Calculated properties

r²SCAN run on trigonal MgBe8C3N2 (#164) finished: formation energy = -0.61 eV per atom
r²SCAN run on cubic Sc5Co8Sn3 (#221), (210) slab finished: surface energy γ = 1.88 J/m2
r2SCAN+rVV10 run on monoclinic MgMoF8 (#13) finished: computed energy gap = 2.48 eV
r²SCAN run on tetragonal CrTiNb8O7 (#123) (remark: the magnetic order is undecided) finished: total magnetic moment per atom = 0.00 Bohr magnetons per atom
HSE06 run on MnGa(AsO4)2 (I-4) finished: volume per atom = 16.4 Å3/atom
HSE06 run on monoclinic Li2MnSiO4(O2) (#11) finished: computed direct band gap = 2.67 eV
r²SCAN run on tetragonal Co2CuGe3 (#123) finished: formation energy = 0.22 eV per atom
r²SCAN run on orthorhombic Cs4PtAu2 (#62) finished: formation energy = -0.24 eV per atom
r²SCAN run on MnCuP (Pnma) finished: shear modulus μ = 47 GPa, elastic modulus = 122 GPa
r2SCAN+U run on LaMnRhO4 (P21) finished: ρ = 6.88 g/cc, energy above the lowest-energy combination of other phases = 106 meV atom⁻¹
PBEsol+U+V (U and V by linear response) run on V2O3 (C2/c), element: V finished: largest magnetic moment on any atom calculated with PBEsol+U+V = 1.50 Bohr magnetons
HSE06 run on tetragonal RaMn2N2 (#119) finished: computed energy gap = 0.00 eV